- TaW(0 1 0) (Cmmm), 11.5 Å thick film: DFT (PBE) mean nearest-neighbour distance 2.761 angstrom, height difference between the highest and lowest nuclei in the film 9.275 angstrom, minimum nearest-neighbour distance 2.707 angstrom
- SnSi2C3(1 0 0) (Imm2), 8.1 Å thick film: DFT (PBE) mean nearest-neighbour distance 1.893 angstrom, height difference between the highest and lowest nuclei in the film 6.682 angstrom, minimum nearest-neighbour distance 1.782 angstrom
- IrCoSi4(1 0 1) (P4/mmm), 6.4 Å thick film: DFT (PBE) mean nearest-neighbour distance 2.310 angstrom, height difference between the highest and lowest nuclei in the film 4.589 angstrom, minimum nearest-neighbour distance 2.252 angstrom
- Pd, (111) slab, thickness ≈ 11 Å, Ni substituted for the outermost Pd: DFT (PBEsol) mean nearest-neighbour distance 2.572 angstrom, geometric thickness (center to center of the outermost atoms) 8.449 angstrom, nearest-neighbour distance from a substitution site to the rest of the slab 2.529 angstrom
- Ba3Ge2 (P43212), (100) surface, 12.5 Å film: DFT (PBEsol) mean nearest-neighbour distance 3.014 angstrom, height difference between the highest and lowest nuclei in the film 11.98 angstrom, minimum nearest-neighbour distance 2.536 angstrom
- LuTaS2Se2 (Pm), sheet, 1 layer: PBE+D3(BJ) mean nearest-neighbour distance 2.527 angstrom, geometric thickness (center to center of the outermost atoms) 3.078 angstrom, lattice parameter a 3.635 angstrom, lattice constant b 6.457 angstrom
- Ni, (10-10) film, about 9 Å thick, with Pt for the outermost Ni: DFT (PBE) mean nearest-neighbour distance 2.471 angstrom, geometric thickness (center to center of the outermost atoms) 7.439 angstrom, nearest-neighbour distance from a substitution site to the rest of the slab 2.521 angstrom
- Cd2NF (R-3m), (11-20) surface, 3.5 Å film: DFT (PBEsol) mean nearest-neighbour distance 2.205 angstrom, height difference between the highest and lowest nuclei in the film 1.629 angstrom, minimum nearest-neighbour distance 2.176 angstrom
- Cd3SeTe2 (I-4m2), (100) surface, 6.7 Å film: DFT (PBEsol) mean nearest-neighbour distance 2.683 angstrom, height difference between the highest and lowest nuclei in the film 5.002 angstrom, minimum nearest-neighbour distance 2.596 angstrom
- PbSbAsO6(11-20) (P312), 7.8 Å thick film: DFT (PBE) mean nearest-neighbour distance 1.916 angstrom, height difference between the highest and lowest nuclei in the film 7.658 angstrom, minimum nearest-neighbour distance 1.715 angstrom
- rutile CrO2(1 0 0), 6.6 Å thick film: DFT (PBEsol) mean nearest-neighbour distance 1.818 angstrom, height difference between the highest and lowest nuclei in the film 6.138 angstrom, minimum nearest-neighbour distance 1.778 angstrom
- AgCuAl2 (P4mm), (110) surface, 4.0 Å film: DFT (PBEsol) mean nearest-neighbour distance 2.596 angstrom, height difference between the highest and lowest nuclei in the film 2.142 angstrom, minimum nearest-neighbour distance 2.477 angstrom
- GaAlAsSb (P3m1), (11-20) surface, 6.3 Å film: DFT (PBE) mean nearest-neighbour distance 2.541 angstrom, height difference between the highest and lowest nuclei in the film 4.933 angstrom, minimum nearest-neighbour distance 2.433 angstrom
- beta-MoSi2 (P6222), (0001) surface, 6.6 Å film: DFT (PBE) mean nearest-neighbour distance 2.526 angstrom, height difference between the highest and lowest nuclei in the film 4.478 angstrom, minimum nearest-neighbour distance 2.467 angstrom
- FeB-type YNi(0 1 0), 6.1 Å thick film: DFT (PBEsol) mean nearest-neighbour distance 2.576 angstrom, height difference between the highest and lowest nuclei in the film 3.944 angstrom, minimum nearest-neighbour distance 2.392 angstrom
- Ag2InSn, (010) slab, thickness t ≈ 10 Å (ordered-cell indices), Al substitution at the outermost In sites: DFT (PBEsol) mean nearest-neighbour distance 2.768 angstrom, geometric thickness (center to center of the outermost atoms) 7.300 angstrom, nearest-neighbour distance from a substitution site to the rest of the slab 2.613 angstrom
- LaMn2Ge2(1 0 1) (I4/mmm), 11.3 Å thick film: DFT (PBEsol) mean nearest-neighbour distance 2.523 angstrom, height difference between the highest and lowest nuclei in the film 10.29 angstrom, minimum nearest-neighbour distance 2.366 angstrom
- La2MnGa6, (111) slab, thickness t ≈ 10 Å (ordered-cell indices), Cd substitution at the outermost Ga sites: DFT (PBEsol) mean nearest-neighbour distance 2.704 angstrom, geometric thickness (center to center of the outermost atoms) 9.032 angstrom, nearest-neighbour distance from a substitution site to the rest of the slab 2.747 angstrom
- BaClBr(1 0 0) (P4/nmm), 4.9 Å thick film: DFT (PBE) mean nearest-neighbour distance 3.124 angstrom, height difference between the highest and lowest nuclei in the film 3.252 angstrom, minimum nearest-neighbour distance 3.071 angstrom
- TaRhS4, sheet: DFT (PBE) mean nearest-neighbour distance 2.388 angstrom, geometric thickness (center to center of the outermost atoms) 3.248 angstrom, lattice parameter a 3.465 angstrom, lattice constant b 11.45 angstrom, average nearest-neighbor distance around S (CN = 3) 2.437 angstrom
- AlN(1 1 0) (F-43m), 4.6 Å thick film: r2SCAN meta-GGA mean nearest-neighbour distance 1.816 angstrom, height difference between the highest and lowest nuclei in the film 3.074 angstrom, minimum nearest-neighbour distance 1.783 angstrom
- CoFe, (110) slab, thickness ≈ 10 Å, Ag substituted for the outermost Fe: DFT (PBEsol) mean nearest-neighbour distance 2.382 angstrom, geometric thickness (center to center of the outermost atoms) 8.885 angstrom, nearest-neighbour distance from a substitution site to the rest of the slab 2.529 angstrom
- ZrTiO4 (Pc), (010) surface, 14.8 Å film: DFT-LDA mean nearest-neighbour distance 1.901 angstrom, height difference between the highest and lowest nuclei in the film 14.26 angstrom, minimum nearest-neighbour distance 1.782 angstrom
- KSbO3(10-11) (R-3), 18.2 Å thick film: r2SCAN meta-GGA mean nearest-neighbour distance 2.097 angstrom, height difference between the highest and lowest nuclei in the film 18.92 angstrom, minimum nearest-neighbour distance 1.859 angstrom